a-GeAsS (atomic ratio Ge:As:S = 14:46:40) was studied in r²SCAN (remark: a learned potential made the glass), where its static dielectric constant equals 10.1.
a-SnGeTeSe (atomic ratio Sn:Ge:Te:Se = 13:43:39:5) was studied in r2SCAN with HSE06's shift (remark: a learned potential made the glass), where its refractive index at 1550 nm equals 4.792.
a-In29.3W4.8Sn2.6O63.4 was studied in r2SCAN with HSE06's shift (remark: a learned potential made the glass), where its calculated Tauc gap equals 2.88 eV and its refractive index at 633 nm equals 2.102.
a-GeSiSeS (atomic ratio Ge:Si:Se:S = 40:17:38.3:4.7) was studied in r2SCAN+D3 (remark: a learned potential made the glass), where its formation energy equals -0.117 eV/atom.
Within r2SCAN with HSE06's shift, amorphous Si83Zr17 oxynitride with 32% N (remark: a learned potential made the glass) is found to have a calculated Tauc gap of 4.21 eV and a refractive index at 633 nm of 1.764.
amorphous Hf75Al25 oxynitride with 11% N was studied in r2SCAN with HSE06's shift (remark: a learned potential made the glass), where its calculated Tauc gap equals 4.56 eV and its refractive index at 633 nm equals 2.090.
a-GeS (atomic ratio Ge:S = 15:85) was studied in r2SCAN with HSE06's shift (remark: a learned potential made the glass; this method failed a lab check: Tauc gap, between like materials), where its calculated Tauc gap equals 2.46 eV.
amorphous Ge37Sb25Te38 was studied in r2SCAN with HSE06's shift (remark: a learned potential made the glass), where its refractive index at 1550 nm equals 5.026.